{"formula": "tetragonal Ta5VMo4", "sg": "P4/mmm", "xc": "DFT-r2SCAN", "nearest-neighbour bond length d(Ta–Mo) [Å]": 2.76, "nearest-neighbour bond length d(Ta–V) [Å]": 2.79}
{"formula": "Zr2Sn3", "sg": "C2/m", "xc": "DFT-r2SCAN", "nearest-neighbour bond length d(Zr–Sn) [Å]": 2.91}
{"formula": "rhombohedral Li4ErY3Se8", "sg": "R-3m", "xc": "DFT-r2SCAN", "nearest-neighbour bond length d(Er–Se) [Å]": 2.84, "nearest-neighbour bond length d(Li–Se) [Å]": 2.84, "nearest-neighbour bond length d(Y–Se) [Å]": 2.85}
{"formula": "Sc14ZrAl", "sg": "Amm2", "xc": "DFT-r2SCAN", "nearest-neighbour bond length d(Sc–Al) [Å]": 2.94, "Sc–Sc nearest-neighbor distance [Å]": 3.11, "nearest-neighbour bond length d(Sc–Zr) [Å]": 3.12}